Simulation summary

Task: estimate the transition-state theory on rev-vdW-DF2//r2SCAN+rVV10 (no better than guessing on published processes) result for the initial uptake of bis(ethylcyclopentadienyl)ruthenium after the inhibitor aniline (100 Pa; a layer with a one-molecule gap in each cell wherever it stays) on bare Ru(0001) versus amorphous Ta2O5 with 4.7 OH per nm² (precursor at 10 Pa) (remark: this method missed its lab check on sticking probabilities; first steps on ideal surfaces, not a film's selectivity; one patch of a glass that a learned potential made; the slab has a lower form; this approach missed its lab check on selectivity; uptake on Ru(0001) may be too high; uptake on Ta2O5 is rough).
Answer: log10 of the ratio of the uptake rate on Ru(0001) to that on Ta₂O₅ at 250 °C 19.8 and log10 of the ratio of the uptake rate on Ru(0001) to that on Ta₂O₅ at 350 °C 16.6